| Crystal | Case | Method | Remark | Result |
|---|---|---|---|---|
| hydroxylated (0001) surface of α-quartz SiO2 with 9.7 geminal silanol groups nm⁻² | etch step (*O)SiF3 + HF(g) + iPrOH(g) → *OH + CH3(CH(CH3)(OH))(g) + SiF4(g) (HF breaking the last Si-O back bond, with iPrOH as the proton's relay; once the site has reacted with 1 HF), 1.44 nm² slab cell | ωB97M-V//r²SCAN+rVV10 with a CCSD(T) cluster correction | not checked against measurements | pre-reaction coadsorption energy of both molecules, negative when bound -1.33 eV; ΔE (separated reactants → separated products) -0.22 eV; reaction energy with products still adsorbed, relative to the separated reactants -0.83 eV; desorption energy of the two gaseous products together 0.61 eV |
| (0001) face of beta-Si3N4 carrying 6.0 OH and 6.0 NH groups per square nanometer | etch step (*N)2SiF2 + HF(g) + H2O(g) → (*N)SiF3 + *NH + H2O(g) (HF breaking the Si-N back bond, with H2O as the proton's relay; once the site has reacted with 1 HF; the site also has a dative bond to *NH2), A_cell = 1.50 nm² | HSE06-D3(BJ)//r²SCAN+rVV10 | not checked against measurements; the surface is metastable, as it has a lower form | ΔE_ads of the co-adsorbed reactant pair (negative if favorable) -1.40 eV; ΔE_rxn with reactants and products at infinite separation -0.68 eV; relative energy of the adsorbed product state (separated reactants = 0) -1.14 eV |